Simulation summary

When a (100) slab of monoclinic ordered Zr0.5Ti0.5O2 (C2/m, monoclinic) (6.1 Å thin film) is calculated with revPBE, the valence band maximum below the vacuum level is 7.5 eV.
We ran PBE+D3(BJ)-ATM on a two-dimensional (2D) nanosheet of trigonal ordered InSe0.5S0.5 (P-3m1, trigonal) (2 ML) and found that its valence band maximum below the vacuum level is 5.8 eV.